DFT-r2SCAN predicts that a (0001) film of Fe2Co3 (about 8 Å thick ({111} on the underlying cubic axes), with Pd for the outermost Co) has a density of states within about 0.2 eV of the Fermi level of 0.635 states/eV per atom, a spin polarisation near the Fermi level of -38.03 % and a largest spin moment on one atom of 3.129 μB.